formula & space group & system & method & remark & result \\
\hline
BeAg2SnTe2S2 & C2 & - & hybrid DFT (HSE06) & - & average nearest-neighbor distance for sulfur atoms 2.094 Å; average nearest-neighbor distance for tellurium atoms 2.466 Å \\
Ca1 Cl2 I2 Rb2 & I4/mmm & (100) surface plane, thickness t = 10.6 Å & DFT (PBEsol) & - & ionization potential (IP) 5.62 eV \\
HfPdSi & Pnma & (001) surface, 11.3 Å film & hybrid DFT (HSE06) & - & WF 3.93 eV \\
Nb1 Pd2 & - & film, in (010) orientation,, roughly 10 angstroms thick & DFT (PBEsol) & - & lattice parameter a 2.801 Å; b lattice parameter 8.349 Å; mean NN distance 2.726 Å; distance between the outermost atomic planes 7.857 Å \\
Nb1 Ta4 W1 & P4/mmm & - & r2SCAN+SOC & - & atomic volume 17.6 A^3/atom \\
Co2 Ni1 Pd1 Te6 & R3 & neutral V_Co center (next to 1 Pd and 6 Te), vs. pure elements, 30 atoms/cell & hybrid DFT (HSE06) & doubtful: it includes the strain energy of another functional's geometry & ΔEf -0.01 eV \\
Au2 Mg1 Y1 Zn2 & P-3m1 & (11-20) surface plane, thickness t = 4.4 Å & HSEsol & - & DOS within ~0.2 eV of EF 0.568 states/eV per atom \\
cubic BaFeO3 & Pm-3m & Al_Fe center, 1 out of 7 & DFT (PBEsol) & - & DOS within ~0.4 eV of EF 0.218 states/eV per atom; spin polarisation near the Fermi level -14.45 %; net spin magnetic moment per cell 21.8 μB; highest spin moment of any atom 2.765 μB \\
Sn2OF5 & C2/m & - & DFT (PBEsol) & - & calculated max. energy gap near EF 1.926 eV; calculated E_LUMO − E_HOMO 1.926 eV \\
Al1 Lu2 Nb1 O7 & Cm & neutral Nb_i center, vs. pure elements, 33 atoms/cell & MACE-MPA-0 (machine-learned potential) & - & ΔEf 3.20 eV \\
Al1 Mg1 Ni1 Ru1 & F-43m & - & DFT (PBEsol) & - & ΔHf -0.34 eV atom⁻¹ \\
Rh5 W4 Zn1 & P4/mmm & - & AM05 & - & DOS within ~0.2 eV of EF 0.473 states/eV per atom \\